First-principles data

- HfZrO4 (Pc), complex of an Y substitutional on Hf and an Y substitutional on Zr, polar orthorhombic phase, alternating Hf/Zr (001) layers, charge state 0: r2SCAN net Bader charge of one oxygen atom located 1.2 Å from the centre of the defect -1.34 e, net Bader charge of one oxygen atom located 1.8 Å from the centre of the defect -1.35 e, net Bader charge of one oxygen atom located 2.4 Å from the centre of the defect -1.33 e, avg. Bader charge (2 O sites, 2.8 Å from defect center) -1.35 e, net Bader charge of one oxygen atom located 2.9 Å from the centre of the defect -1.33 e, net Bader charge of one oxygen atom located 3.0 Å from the centre of the defect -1.36 e
- hexagonal La2O3 (P-3m1), Ge on La's site next to Y on La's site, charge +1: r2SCAN net Bader charge of one oxygen atom located 1.1 Å from the centre of the defect -1.40 e, net Bader charge of one oxygen atom located 2.0 Å from the centre of the defect -1.34 e, avg. Bader charge (2 O sites, 2.7 Å from defect center) -1.40 e, avg. Bader charge (2 O sites, 3.0 Å from defect center) -1.35 e, avg. Bader charge (2 O sites, 3.2 Å from defect center) -1.45 e, avg. Bader charge (2 La sites, 3.2 Å from defect center) 2.10 e
- monoclinic ZrO2, complex of a Cl substitutional on O and a La substitutional on Zr, q = 0, 3-fold coordinated O site, host O–Zr bond lengths 2.05–2.16 Å: r2SCAN net Bader charge of one oxygen atom located 3.6 Å from the centre of the defect -1.31 e, net Bader charge of one oxygen atom located 3.8 Å from the centre of the defect -1.35 e, net Bader charge of one oxygen atom located 3.9 Å from the centre of the defect -1.30 e, net Bader charge of one zirconium atom located 4.2 Å from the centre of the defect 2.65 e, net Bader charge of one oxygen atom located 4.6 Å from the centre of the defect -1.35 e, net Bader charge of one oxygen atom located 4.9 Å from the centre of the defect -1.34 e
- fluorinated monoclinic HfO2(001), with 7.6 bridging F per nm², surface O atom (bonded to O and 3 Hf; 2.8 Å below the adsorbate-free surface's top heavy atom) beside reacted F2 (split into 2 × F (on Hf)), coverage 0.95 per nm²: r2SCAN on r2SCAN+rVV10 geometries (remark: one of several forms of this termination; the surface is metastable, as it has a lower form; other products may be lower; less sure, as electrons probably drifted into a level that the hole pulls down) QTAIM charge of O in the presence of the core hole, including the hole's charge -0.46 e